DFT results

- Si dangling bond (backed by two Si and one O) with added O near the interface of SiO2 on Si0.75Ge0.25(001) strained to Si, Si$_{0.75}$Ge$_{0.25}$ side of interface 2, d = 0.8 Å: r²SCAN (remark: one site in one model; a lower structure may be missing; the passivant also bonds to other atoms; the same calculation in HSE06 missed its lab check) trap energy E$_{T}$ − E$_{V}$ for the 0/-1 transition, with respect to the Si$_{0.75}$Ge$_{0.25}$ valence band 0.05 eV